First-principles data

compound, system, theory, remark, result
"surface reaction CH₃NCH₂CH₂N_ads → CH₂NCH₂CH₂N_ads + H_ads on NiAl(110), Al/Ni termination", -, rev-vdW-DF2, not checked against measurements, ΔE_r (each adsorbed species calculated separately) 0.28 eV
"biaxially strained H-covered Si(001)-(2×1), ε = +3.0%", "reaction H* + H* → H2(g) (recombinative desorption; both atoms leave one Si atom) with both atoms from the first of two neighbouring top atoms that aren't dimerised (SiH-H and SiH-H), 2.51 nm² surface cell", ωB97M-V//r²SCAN+rVV10 with a CCSD(T) cluster correction, not checked against measurements, reaction energy to the separated products 1.98 eV; energy of reaction to the adsorbed products (desorption not included) 2.11 eV
surface reaction Al(N(CH₃)₂)3Cl(ads) → Al(N(CH₃)₂)3(ads) + Cl(ads) on IrAl(110) with mixed Al/Ir termination, -, rev-vdW-DF2, this method puts whole depositions too far uphill, ΔE_r (each adsorbed species calculated separately) -0.12 eV
dissociation of adsorbed CH₃CHOH into adsorbed CH₂CHOH and H on Ru(0001), -, r²SCAN+rVV10//rev-vdW-DF2, not checked against measurements, ΔE_r (each adsorbed species calculated separately) -0.53 eV
"SiBr* + H* → HBr* + Si* on NbSi₂ (10-12), Si-terminated surface", -, r²SCAN+rVV10//rev-vdW-DF2, not checked against measurements, ΔE_r (each adsorbed species calculated separately) 1.77 eV
the reaction HCl* + O* → OH* + Cl* on Ir(111), -, rev-vdW-DF2, not checked against measurements, ΔE_r (each adsorbed species calculated separately) -0.92 eV
dissociation of adsorbed CH₂CCH into CHCCH* and H* on Al-terminated RuAl(100), -, rev-vdW-DF2, not checked against measurements, ΔE_r (each adsorbed species calculated separately) 0.60 eV
amorphous Al2O3 with 7.2 OH per nm², "reaction Mo(C6H6)2 → Mo(C6H6)* + C6H6 at a full inhibitor layer of acetylacetone (enol) (bound by Hacac + OH* → C5H7O2* + H2O; 3.6 per nm²), less one molecule per cell,, 1.11 nm² cell", HSE06-D3(BJ)//r²SCAN+rVV10, not checked against measurements; a structure isn't fully relaxed; one patch of a glass that a learned potential made; the slab has a lower form, reaction energy between isolated reactants and isolated products 2.18 eV